DFT results

Compound	Space group	System	Method	Result	experimental value
cubic tin monophosphide	-	bismuth on the tin site, site fraction 1/16	r2SCAN	a-axis length 5.570 Å; average distance from the impurity site to the 6 nearest atoms 2.844 Å; ΔV/V (per-atom volumes) 1.031 %	-
Ga2TeSe	P3m1	-	PBE+D3(BJ)	a-axis length 3.937 Å; c-axis length 16.16 Å	-
cubic barium dichloride	Fm-3m	-	PBE	a-axis length 7.387 Å; density 3.431 g/cc; average nearest-neighbor distance ⟨dNN⟩ 3.199 Å; shortest interatomic distance d_min 3.199 Å	a = 7.311 Å (fluorite); BaCl2 (Pnma): density = 3.9 g/cm³ (298 K)
Na-Au-Pb compound NaAuPb	Fmmm	-	PBEsol	a-axis length 5.616 Å; b-axis lattice constant 9.762 Å; c-axis length 10.52 Å; density 9.836 g/cc; average nearest-neighbor distance ⟨dNN⟩ 2.962 Å; shortest interatomic distance d_min 2.808 Å	-